## Y2ScInN4 [R3m]
DFT (PBE) results
effective mass of electrons: 0.38 mₑ

## Al3P2As [P-3m1, no. 164], (0001) biaxial strain, ε = +3%
r2SCAN meta-GGA results
cell parameter a: 3.706 angstrom
c: 8.766 angstrom
volumetric mass density: 3.469 g/cm3
average nearest-neighbor distance: 2.571 angstrom
minimum distance from Al to its nearest neighbors: 2.550 angstrom
maximum distance from Al to its first-shell neighbors: 2.649 angstrom

## Cd3STe2 [I-4m2, no. 119], (100) biaxial strain, ε = +2%
PET-OMAD-S (machine-learned potential) results
E_strained − E_unstrained: 5.604 meV atom⁻¹
mean in-plane stress σ∥ (positive = tensile): 1.438 GPa

## Al2InNP2 [I-4m2, no. 119], with the lattice vectors of InAl2NAs2
DFT-LDA results
calculated bandgap: 0.3 eV